{"compound": "Co1 Cu1 Fe1 Ni1 O4", "space_group": "Pbca", "method": "r²SCAN+U", "net magnetization [μB per atom]": 0.00}
{"compound": "NbRhGe", "space_group": "Pnma", "method": "r2SCAN", "net magnetization [μB per atom]": 0.00}
{"compound": "C1 Fe2 Si1 Y1", "space_group": "Cmcm", "method": "r2SCAN", "net magnetization [μB per atom]": 0.00}
{"compound": "Sr3Nb2CS4", "space_group": "P63/mmc", "method": "r2SCAN", "net magnetization [μB per atom]": 0.00}